Calculated properties

crystal & symmetry & system & method & surface energy per unit area [J m-2] \\
\hline
HfFe & Cmcm & (150) surface & r2SCAN & 2.0 \\
tetragonal MoNi & #129 & (102)-oriented surface, spin-restricted & r2SCAN & 2.6 \\
CaPm2TlN (calcium promethium thallium nitride) & P4/mmm, no. 123 & (100) facet & r2SCAN+rVV10 & 1.2 \\
orthorhombic perovskite calcium manganite & - & (012)-oriented surface & r2SCAN+U & 1.6 \\
TlGaSe2 & I4/mcm & (110) surface & r2SCAN+rVV10 & 0.3 \\
trigonal Pr$_5$GdO$_8$ & #156 & (01$\bar{1}$6)-oriented surface & r2SCAN & 0.9 \\
Hf3TaFe8 & P3m1 & (10-11) surface & r2SCAN & 2.7 \\
rhombohedral BaIn$_2$Pb$_2$Sb$_2$ & #166 & (01$\bar{1}$5)-oriented surface & r2SCAN & 0.4 \\
monoclinic RhVTe$_2$ & #11 & (100)-oriented surface & r2SCAN+rVV10 & 0.8 \\
MgCuAs & Pnma & (100) surface & r2SCAN & 0.8 \\
tetragonal ditungsten boride & #140 & (001)-oriented surface & PBEsol & 3.4 \\
LiLa4AlTiO10 & Cmc2_1 & (010) surface plane & r2SCAN & 0.9 \\
orthorhombic AgSbTeO$_6$ & #74 & (011)-oriented surface & r2SCAN & 1.1 \\
orthorhombic Ca$_2$Ni$_2$O$_5$ & #55 & (110)-oriented surface & r2SCAN & 1.3 \\
tetragonal Ti$_2$Si & #140 & (001)-oriented surface & r2SCAN & 2.4 \\
α-AlF3 & R-3c & (11-20) surface & r2SCAN & 1.1 \\